According to RPBE, a (1 1 2)-oriented surface of Au6Cu5 [Immm] has a specific surface energy of 0.75 J m⁻². According to r2SCAN+U, V7TiSr16O32 [P4/mmm] has a formation enthalpy of -3.06 eV/atom. According to r²SCAN, Pt3Cd2Ge [R-3m] has a D_calc of 14.23 g/cm^3, an energy above the lowest-energy combination of other phases of 23 meV/atom, a cohesive energy of the solid of 4.27 eV/atom and a density of states at the Fermi energy of 0.25 per eV per atom. According to r2SCAN+rVV10, La5As4Te [Immm] has a modulus of elasticity in shear of 42 GPa and an E of 104 GPa. According to r2SCAN+rVV10, Si7C [P-43m] has a modulus of elasticity in shear of 81 GPa and an E of 196 GPa. According to HSE, SnBe2GeP4 [I-4] has a hole Fermi surface complexity factor (HSE06) of 1.3, a hole mass mh along the lowest-mass direction with the HSE06 hybrid functional of 0.38 mₑ, a HSE06 hole effective mass along the heaviest direction of 0.42 mₑ, a smallest HSE06 direct gap between the top two valence bands near the band edge of 0.06 eV, an assured hole Fermi surface complexity factor (HSE06) of 1.3 and an assured HSE06 hole DOS effective mass of 0.46 mₑ. According to r²SCAN, CoBi6O12 [P-1] has a D_calc of 8.83 g/cm^3, an energy above the lowest-energy combination of other phases of 95 meV/atom and a cohesive energy of the solid of 3.88 eV/atom. According to r²SCAN, ZnMnAs [P21/m] has a net magnetization of 0.00 μB/atom. At the the study of a defect (r2SCAN, against HSE06's band edges) level, the Pd_Al defect in AlZnPSe [R3m] shows a mid-gap defect formation energy in the most favourable chemical-potential limit of 2.62 eV. According to r²SCAN, NbO5As [P4/nmm] has a calculated VBM–CBM gap of 3.97 eV. At the r²SCAN level, a (11-21)-oriented surface of hcp Hf shows a specific surface energy of 2.10 J m⁻². At the r2SCANh level, Y3Ag4SbS8O32 [Cm] (ISPIN = 1) shows a calculated VBM–CBM gap of 4.94 eV. According to GW (G₀W₀@r2SCAN), Rb3SmF6 [P21/c] (remark: 4f levels left out) has a calculated VBM–CBM gap of 10.53 eV. According to the study of a defect (r2SCAN, against HSE06's band edges), interstitial Li in Cd3ZnTe4 [I-42m] has a mid-gap defect formation energy in the most favourable chemical-potential limit of 0.13 eV and an energy to form the interstitial from its elemental reservoir at a mid-gap Fermi level of -1.10 eV. According to r²SCAN, PbGa5 [Cmmm] has a volume of 20.7 Å^3/atom. According to r²SCAN, the Va_O× defect in NiSiO3 [C2/c] has a net magnetic moment of the vacancy supercell relative to the pristine supercell of 0.00 μ_B.